Task: estimate the ωB97M-V/SMD//B3LYP-D4 result for the aqueous oxidation of the Ge-Ge bond of GeH2F-GeH3 (a cluster model of germanium) by peracetic acid (3 further explicit waters, etchant at 1 mol/L, multistep oxidation) (remark: this method missed its lab check; probably too high, as this functional overestimates saddles with a long O-O bond; ωB97M-V's barriers for Ge and SiGe are far above those from measured etch rates).
Answer: Δ‡G at 25 °C (greatest increase from the reactants or any preceding local minimum) 127.5 kJ/mol, log₁₀(k_TST/s⁻¹) per bond (25 °C, [etchant] = 1 M) -9.5 and common logarithm of the per-bond second-order rate constant k_2 in L mol⁻¹ s⁻¹ (Eyring theory, 25 °C, infinite dilution) -9.5